a-Al2O3 (7.2 F/nm²), Si atom (bonded to 3 H and N; one of 3 alike) of intact adsorbed trisilylamine, surface concentration Γ = 0.90 nm⁻² by HSE06 ΔSCF on r2SCAN+rVV10 geometries (remark: not checked against measurements; one small patch, and a learned potential made the glass; the surface is metastable, as it has a lower form) → chemical shift of the silicon 2p3/2 binding energy relative to silicon bound to 3 H and N in SiH3(NSi2H6) vapour 0.80 eV
the gas-phase dissociative ionization e⁻ + SnMe3(OMe) → SnMe3⁺ + OCH3 + 2 e⁻ by PBE0-D3(BJ)//ωB97X-D3(BJ) (remark: not checked against measurements) → thermochemical threshold at 0 K 9.60 eV
non-crystalline In–Ga–Zn oxide with [In]:[Ga]:[Zn] = 2:1:2, Zn atom (with a share of the trapped electrons; neighbours O at 1.97, 2.02 and 2.19 Å; nearest metal Ga at 2.55 Å; 1.58 Å from the defect) at an O vacancy (charge 0; the missing O was bonded to 1 In, 1 Ga and 1 Zn; nearest metals Ga at 1.5 Å, Zn at 1.6 Å, In at 2.2 Å, Zn at 3.3 Å and Zn at 3.4 Å) by LAK ΔSCF on r2SCAN geometries (remark: not checked against measurements; a learned potential made the glass) → Zn 2p chemical shift in binding energy, referenced to the average of all Zn sites in the defect-free film 0.24 eV
AlN (space group P63mc), wurtzite structure, in uniaxial strain normal to (11-20), lateral lattice held by DFT-r2SCAN → stored elastic energy at 18% elongation 321.8 meV/atom, stored elastic energy at 21% elongation 415.1 meV/atom
the gas-phase dissociation HfOI → HfI + O by CCSD(T)//ωB97X-D3(BJ) (remark: not checked against measurements) → energy required to break the bond at T = 0 K 7.60 eV
gaseous PCl2(NCO), name: dichloro(isocyanato)phosphine by binary-encounter-Bethe (BEB) theory on Hartree-Fock orbitals with an ωB97M-V threshold (remark: not checked against measurements) → electron-impact total ionization cross section (TICS) at 100 eV 12.3 Å², electron-impact total ionization cross section (TICS) at 200 eV 9.88 Å², electron-impact total ionization cross section (TICS) at 500 eV 5.86 Å², electron-impact total ionization cross section (TICS) at 1000 eV 3.56 Å²
non-crystalline Ga-Zn oxide of metal composition Ga:Zn = 1:1, O atom (bonded to 2 Ga and 2 Zn at 1.82 to 2.39 Å), no defects, quench #1 by r2SCAN with semicore states (remark: such values missed their lab check; a learned potential made the glass) → ¹⁷O quadrupole coupling constant (C_Q) -4.28 MHz
A-La2O3, Vac_{La} center, charge 0, spin 1/2, about C1 symmetry, nucleus: La with 7 O at 2.27 to 2.93 Å, 4.74 Å from the atom with the most spin by DFT-HSE06 (remark: a lower, rearranged state exists; the state is in doubt) → N↑ − N↓ in the atom's Voronoi cell 0.001 electrons